Calculated properties

[r²SCAN] La2NiIrGa (P4/nmm): unscreened plasma energy of free electrons = 3.12 eV, least unscreened plasma energy over polarisations = 1.77 eV, lowest plasmon = 11.20 eV, plasmonic quality −ε1/ε2 at 633 nm = 0.07, sunlight absorbed by an opaque piece = 46 %, daylight through a 10 nm film = 25 %
[r²SCAN] Nb3VRu2 (#65): unscreened plasma energy of free electrons = 4.40 eV, least unscreened plasma energy over polarisations = 3.98 eV, lowest plasmon = 10.67 eV, sunlight absorbed by an opaque piece = 36 %, daylight through a 10 nm film = 12 %, width of hyperbolic range = 0.00 eV
[r²SCAN] PtCu4 (#87): unscreened plasma energy of free electrons = 6.71 eV, least unscreened plasma energy over polarisations = 6.58 eV, plasmonic quality −ε1/ε2 at 633 nm = 0.55, sunlight absorbed by an opaque piece = 31 %, daylight through a 10 nm film = 28 %, width of hyperbolic range = 0.00 eV
[r²SCAN] V2W3Mo4 (P-3m1): unscreened plasma energy of free electrons = 6.62 eV, least unscreened plasma energy over polarisations = 6.43 eV, lowest plasmon = 10.99 eV, plasmonic quality −ε1/ε2 at 633 nm = 0.03, sunlight absorbed by an opaque piece = 36 %, daylight through a 10 nm film = 17 %